DFT results

compound	space group	functional	result
Zn8Al15BO32	R-3m	r2SCANh	density ρ 4.67 g/cc; ΔE vs. competing phases 72 meV/atom
δ-Lu6UO12	-	r2SCAN+rVV10	density ρ 9.80 g/cc; ΔE vs. competing phases -10 meV/atom; cohesive energy E_c 7.42 eV atom⁻¹